First-principles data

a 4-layer stack of H-MoTe2 in AbA BcB CaC AcA stacking (sites labeled bottom to top, uppercase for anions and lowercase for cations) was studied in HSE06 on r2SCAN+rVV10 geometries (remark: not checked against measurements), where its share of the CBM partial charge density in layer 1 from the bottom equals 25 %, its share of the CBM partial charge density in layer 2 from the bottom equals 38 %, its share of the CBM partial charge density in layer 3 from the bottom equals 26 % and its share of the CBM partial charge density in layer 4 from the bottom equals 11 %.